Computed values

Q: What does r²SCAN+DMFT at 1100 K with a fixed double counting, paramagnetic, with an assumed rate for phonons give for AlCo2V (Fm-3m) (double counting: fixed, bands: r2scan, kelvin: 1100)?
A: The ρ (paramagnetic, DMFT, T = 1100 K) is 163 uOhm cm.